Computed values

PBEsol predicts that Hg6SeTe5 [P3m1] (+2.4% shear strain between [1-100] and [0001]) has a mean distance to the closest neighbouring atom of 2.779 Å, a shortest Hg nearest-neighbour distance of 2.666 Å and a distance from Hg to its farthest first-shell neighbor of 2.834 Å.
PBE+D3(BJ) predicts that Hf3SnS8 [P-3m1] (+3% biaxial strain in the (0001) plane) has a conduction-band effective mass of 0.61 m_0.
PBE gives Au2PbPSb [Amm2] (+2.4% uniaxial strain along [010]) a calculated electronic band gap of 0.00 eV.
LDA predicts that BaSrZr2O6 [Amm2] (remark: doubtful: it includes the strain energy of another functional's geometry) has a ΔEf of -3.66 eV per atom.
PBEsol gives In3AlO6 [R3] (-3.6% biaxial strain in the (0001) plane) a softest optical mode frequency at q = 0 (negative if unstable) of 134.7 1/cm.
HSE06@PBE gives GeF2 [Pnma] (-1.5% uniaxial strain along [010]) a calculated smallest valence-to-conduction band gap at the same k-point of 5.553 eV.
PBEsol gives Sr2ZrTiO6 [P4/mcc] (+3% biaxial strain in the (001) plane, other dimensions held) a conduction-band effective mass of 0.77 m_0.
SevenNet-l3i5 (machine-learned potential) gives Zn4WO7 [F-43m] a V/N of 13.7 Å³ per atom.